Calculated properties

## orthorhombic intermetallic MgAg6Al5 in Cmmm
r²SCAN results
interband ε2 (0.5 eV): 89
interband ε2 (0.75 eV): 76
interband ε2 (1 eV): 52
interband ε2 (1.25 eV): 32
interband ε2 (1.5 eV): 25
interband ε2 (2 eV): 16

## rhombohedral intermetallic Sc3HfNi8 in R3m
r²SCAN results
interband ε2 (0.5 eV): 92
interband ε2 (0.75 eV): 69
interband ε2 (1 eV): 37
interband ε2 (1.25 eV): 41
interband ε2 (1.5 eV): 53
interband ε2 (2 eV): 19

## LuB12 in Fm-3m
r²SCAN results
interband ε2 (3 eV): 9.4
interband ε2 (5 eV): 6.4

## TaReSi in P-62m
r²SCAN results
interband ε2 (0.5 eV): 60
interband ε2 (0.75 eV): 40
interband ε2 (1 eV): 35
interband ε2 (1.25 eV): 21
interband ε2 (1.5 eV): 15
interband ε2 (2 eV): 20

## orthorhombic strontium iridium boride (SrIrB) in Cmce
r²SCAN results
interband ε2 (0.5 eV): 63
interband ε2 (0.75 eV): 16
interband ε2 (1 eV): 21
interband ε2 (1.25 eV): 21
interband ε2 (1.5 eV): 16
interband ε2 (2 eV): 12

## cubic La4AsSe3 in Pm-3m
r2SCAN+rVV10 results
interband ε2 (0.5 eV): 8.5
interband ε2 (0.75 eV): 2.0
interband ε2 (1 eV): 1.5
interband ε2 (1.25 eV): 1.1
interband ε2 (1.5 eV): 1.4
interband ε2 (2 eV): 2.3

## Sc3Mg5 in Im-3m
r²SCAN results
interband ε2 (0.5 eV): 119
interband ε2 (0.75 eV): 58
interband ε2 (1 eV): 26
interband ε2 (1.25 eV): 21
interband ε2 (1.5 eV): 19
interband ε2 (2 eV): 12

## monoclinic gold gallium germanide (Au6GaGe2) in C2/m
r²SCAN results
interband ε2 (0.5 eV): 98
interband ε2 (0.75 eV): 68
interband ε2 (1 eV): 54
interband ε2 (1.25 eV): 40
interband ε2 (1.5 eV): 33
interband ε2 (2 eV): 17

## Sc3TaRh12 in P4/mmm
r²SCAN results
interband ε2 (0.5 eV): 51
interband ε2 (0.75 eV): 45
interband ε2 (1 eV): 70
interband ε2 (1.25 eV): 67
interband ε2 (1.5 eV): 47
interband ε2 (2 eV): 22

## orthorhombic intermetallic Ca3Ni2Zn9 in Immm
r²SCAN results
interband ε2 (0.5 eV): 121
interband ε2 (0.75 eV): 59
interband ε2 (1 eV): 40
interband ε2 (1.25 eV): 25
interband ε2 (1.5 eV): 19
interband ε2 (2 eV): 16

## Zr3Ru4Sb in R-3m
r²SCAN results
interband ε2 (3 eV): 26
interband ε2 (5 eV): 16

## tetragonal intermetallic FeRh4Ir4 in I4/mmm
r²SCAN results
interband ε2 (3 eV): 17
interband ε2 (5 eV): 5.3

## hexagonal titanium copper selenide (Ti6CuSe2) in P-62m
r²SCAN results
interband ε2 (0.5 eV): 61
interband ε2 (0.75 eV): 54
interband ε2 (1 eV): 44
interband ε2 (1.25 eV): 38
interband ε2 (1.5 eV): 28
interband ε2 (2 eV): 23

## La4SbTeS2 in Imma
r2SCAN+rVV10 results
interband ε2 (0.5 eV): 37
interband ε2 (0.75 eV): 16
interband ε2 (1 eV): 8.5
interband ε2 (1.25 eV): 6.7
interband ε2 (1.5 eV): 4.9
interband ε2 (2 eV): 3.9

## cubic intermetallic LaScIr4 in F-43m
r²SCAN results
interband ε2 (3 eV): 11
interband ε2 (5 eV): 8.0

## trigonal intermetallic ScRh3Al2 in P-3m1
r²SCAN results
interband ε2 (0.5 eV): 47
interband ε2 (0.75 eV): 38
interband ε2 (1 eV): 33
interband ε2 (1.25 eV): 33
interband ε2 (1.5 eV): 25
interband ε2 (2 eV): 19

## monoclinic intermetallic Ce2RhIr in P2_1/m
r²SCAN results
interband ε2 (0.5 eV): 45
interband ε2 (0.75 eV): 34
interband ε2 (1 eV): 34
interband ε2 (1.25 eV): 36
interband ε2 (1.5 eV): 31
interband ε2 (2 eV): 28

## Ca2AgSn8 in P4/mmm
r²SCAN results
interband ε2 (0.5 eV): 170
interband ε2 (0.75 eV): 106
interband ε2 (1 eV): 70
interband ε2 (1.25 eV): 43
interband ε2 (1.5 eV): 32
interband ε2 (2 eV): 17

## monoclinic Y6As2PTe3 in C2/m
r2SCAN+rVV10 results
interband ε2 (0.5 eV): 17
interband ε2 (0.75 eV): 6.2
interband ε2 (1 eV): 2.8
interband ε2 (1.25 eV): 1.8
interband ε2 (1.5 eV): 6.6
interband ε2 (2 eV): 4.5

## hexagonal silver niobium sulfide (AgNb3S6) in P6_3/mcm
r²SCAN results
interband ε2 (0.5 eV): 5.3
interband ε2 (0.75 eV): 3.0
interband ε2 (1 eV): 2.2
interband ε2 (1.25 eV): 2.1
interband ε2 (1.5 eV): 1.8
interband ε2 (2 eV): 1.7

## SrAgAu2Ge in Imm2
r²SCAN results
interband ε2 (0.5 eV): 35
interband ε2 (0.75 eV): 23
interband ε2 (1 eV): 18
interband ε2 (1.25 eV): 18
interband ε2 (1.5 eV): 18
interband ε2 (2 eV): 15

## tetragonal yttrium iridium aluminum silicide (YIrAl4Si2) in P4/mmm
r²SCAN results
interband ε2 (0.5 eV): 36
interband ε2 (0.75 eV): 40
interband ε2 (1 eV): 34
interband ε2 (1.25 eV): 29
interband ε2 (1.5 eV): 28
interband ε2 (2 eV): 24

## tetragonal intermetallic PtIn4 in I4/mmm
r²SCAN results
interband ε2 (0.5 eV): 60
interband ε2 (0.75 eV): 40
interband ε2 (1 eV): 23
interband ε2 (1.25 eV): 21
interband ε2 (1.5 eV): 25
interband ε2 (2 eV): 21

## tetragonal magnesium iridium gallium silicide (Mg2Ir5GaSi2) in P4/mbm
r²SCAN results
interband ε2 (3 eV): 10
interband ε2 (5 eV): 7.2